Calculated properties

With M08-HX, we obtain for Ag2B2SSe3 (space group P1) an onset of strong absorption (10 per μm) of 5.471 eV, a reflectance at 589 nm of 17.91 %, a refractive index at 589 nm of 2.468, an extinction coefficient at 589 nm of 0.000, a refractive index at 193 nm of 3.610 and an extinction coefficient at 193 nm of 1.173.
Calculations on chalcopyrite LiGaSe2 with hybrid DFT (HSE06) yield an onset of strong absorption (10 per μm) of 3.923 eV, a reflectance at 589 nm of 16.81 %, a refractive index at 589 nm of 2.390, an extinction coefficient at 589 nm of 0.000, a refractive index at 193 nm of 2.439 and an extinction coefficient at 193 nm of 1.552.
With DFT (r2SCAN), we obtain for Os4SiGe3 (space group R3) an onset of strong absorption (10 per μm) of 1.105 eV, a reflectance at 589 nm of 47.23 %, a refractive index at 589 nm of 4.710, an extinction coefficient at 589 nm of 1.760, a refractive index at 193 nm of 3.226 and an extinction coefficient at 193 nm of 2.703.
Calculations on CaNi2F6 (space group C2/m) with DFT (PBEsol) yield an onset of strong absorption (10 per μm) of 4.981 eV, a reflectance at 589 nm of 4.268 %, a refractive index at 589 nm of 1.510, an extinction coefficient at 589 nm of 0.098, a refractive index at 193 nm of 1.611 and an extinction coefficient at 193 nm of 0.409.
With LC-ωPBE, we obtain for ZnHgV2O7 (space group C2) an onset of strong absorption (10 per μm) of 9.117 eV, a reflectance at 589 nm of 8.020 %, a refractive index at 589 nm of 1.790, an extinction coefficient at 589 nm of 0.000, a refractive index at 193 nm of 1.964 and an extinction coefficient at 193 nm of 0.000.
With DFT (r2SCAN), we obtain for BaCaAl4O8 (space group Pm) an onset of strong absorption (10 per μm) of 5.759 eV, a reflectance at 589 nm of 8.390 %, a refractive index at 589 nm of 1.816, an extinction coefficient at 589 nm of 0.000, a refractive index at 193 nm of 2.109 and an extinction coefficient at 193 nm of 0.283.
Calculations on Ag3TeSe3F (space group R3m) with DFT (r2SCAN) yield an onset of strong absorption (10 per μm) of 1.578 eV, a reflectance at 589 nm of 25.63 %, a refractive index at 589 nm of 2.534, an extinction coefficient at 589 nm of 1.068, a refractive index at 193 nm of 2.256 and an extinction coefficient at 193 nm of 1.032.
Calculations on Sn incorporated on the Si sublattice in 2H-SiC (space group P63mc) (substitution level 1/24) with mBJ yield an onset of strong absorption (10 per μm) of 5.575 eV, a reflectance at 589 nm of 19.04 %, a refractive index at 589 nm of 2.549, an extinction coefficient at 589 nm of 0.000, a refractive index at 193 nm of 3.976 and an extinction coefficient at 193 nm of 0.785.